Computed values

Task: estimate the scalar-relativistic ωB97M-V result for an isolated system of one neutral oxygen atom and one neutral cesium atom (lowest electronic state found, relative to the separated-atom limit) (remark: not checked against measurements).
Answer: interatomic potential at 0.2 Å 7990.5 eV, interatomic potential at 0.25 Å 4922.5 eV, interatomic potential at 0.3 Å 3253.2 eV, interatomic potential at 0.35 Å 2269.2 eV, interatomic potential at 0.4 Å 1627.9 eV and interatomic potential at 0.45 Å 1181.3 eV

Task: estimate the scalar-relativistic ωB97M-V result for an isolated pair of neutral He and As atoms (lowest electronic state found, relative to the separate atoms) (remark: not checked against measurements).
Answer: interatomic potential at 0.3 Å 553.9 eV, interatomic potential at 0.35 Å 384.6 eV, interatomic potential at 0.4 Å 279.3 eV, interatomic potential at 0.45 Å 209.4 eV, interatomic potential at 0.5 Å 159.8 eV and interatomic potential at 0.6 Å 94.93 eV

Task: estimate the scalar-relativistic PBE0 result for an isolated system of one neutral neon atom and one neutral tellurium atom (lowest electronic state found, relative to the separated-atom limit) (remark: not checked against measurements).
Answer: interatomic potential at 3 Å 0.073 eV and interatomic potential at 3.25 Å 0.025 eV

Q: What does scalar-relativistic r2SCAN give for an isolated pair of neutral Rb and Zr atoms (lowest electronic state found, relative to the separate atoms) (remark: not checked against measurements)?
A: The interatomic potential at 0.7 Å is 732.8 eV, the interatomic potential at 0.8 Å is 464.4 eV, the interatomic potential at 0.9 Å is 304.2 eV and the interatomic potential at 1 Å is 202.6 eV.

Q: What does scalar-relativistic ωB97M-V give for an isolated system of one neutral zinc atom and one neutral rhenium atom (lowest electronic state found, relative to the separated-atom limit) (remark: not checked against measurements)?
A: The interatomic potential at 0.8 Å is 442.3 eV and the interatomic potential at 0.9 Å is 265.2 eV.

Q: What does scalar-relativistic ωB97M-V give for an isolated system of one neutral manganese atom and one neutral barium atom (lowest electronic state found, relative to the separated-atom limit) (remark: not checked against measurements)?
A: The interatomic potential at 1.3 Å is 41.10 eV, the interatomic potential at 1.4 Å is 26.80 eV, the interatomic potential at 1.5 Å is 17.64 eV, the interatomic potential at 1.6 Å is 11.82 eV, the interatomic potential at 1.8 Å is 5.322 eV and the interatomic potential at 2 Å is 2.805 eV.

Task: estimate the scalar-relativistic r2SCAN result for an isolated system of one neutral osmium atom and one neutral gold atom (lowest electronic state found, relative to the separated-atom limit) (remark: not checked against measurements).
Answer: interatomic potential at 1 Å 323.6 eV and interatomic potential at 1.1 Å 200.1 eV

Task: estimate the scalar-relativistic PBE0 result for an isolated pair of neutral N and Cu atoms (lowest electronic state found, relative to the separate atoms) (remark: not checked against measurements).
Answer: interatomic potential at 0.125 Å 9779.6 eV, interatomic potential at 0.15 Å 7064.6 eV, interatomic potential at 0.2 Å 3998.7 eV, interatomic potential at 0.25 Å 2470.8 eV, interatomic potential at 0.3 Å 1641.1 eV and interatomic potential at 0.35 Å 1146.1 eV

Task: estimate the scalar-relativistic CCSD(T) result for an isolated system of one neutral tellurium atom and one neutral tungsten atom (lowest electronic state found, relative to the separated-atom limit) (remark: not checked against measurements; lacks spin-orbit coupling, which matters here).
Answer: interatomic potential at 1.1 Å 195.2 eV, interatomic potential at 1.2 Å 128.0 eV, interatomic potential at 1.3 Å 84.80 eV, interatomic potential at 1.4 Å 56.69 eV, interatomic potential at 1.5 Å 37.06 eV and interatomic potential at 1.6 Å 22.91 eV

Task: estimate the scalar-relativistic MP2 result for an isolated system of one neutral helium atom and one neutral lead atom (lowest electronic state found, relative to the separated-atom limit) (remark: not checked against measurements).
Answer: interatomic potential at 0.1 Å 9939.5 eV, interatomic potential at 0.125 Å 6761.2 eV, interatomic potential at 0.15 Å 4804.3 eV, interatomic potential at 0.2 Å 2674.9 eV, interatomic potential at 0.25 Å 1658.4 eV and interatomic potential at 0.3 Å 1103.9 eV

Task: estimate the scalar-relativistic PBE0 result for an isolated system of one neutral gallium atom and one neutral palladium atom (lowest electronic state found, relative to the separated-atom limit) (remark: not checked against measurements).
Answer: interatomic potential at 0.7 Å 643.2 eV, interatomic potential at 0.8 Å 390.9 eV, interatomic potential at 0.9 Å 245.1 eV, interatomic potential at 1 Å 155.5 eV, interatomic potential at 1.1 Å 98.26 eV and interatomic potential at 1.2 Å 60.55 eV

Q: What does scalar-relativistic r2SCAN give for an isolated system of one neutral hydrogen atom and one neutral sulfur atom (lowest electronic state found, relative to the separated-atom limit) (remark: not checked against measurements)?
A: The interatomic potential at 0.25 Å is 269.4 eV, the interatomic potential at 0.3 Å is 191.3 eV, the interatomic potential at 0.35 Å is 141.2 eV, the interatomic potential at 0.4 Å is 106.1 eV, the interatomic potential at 0.45 Å is 80.19 eV and the interatomic potential at 0.5 Å is 60.43 eV.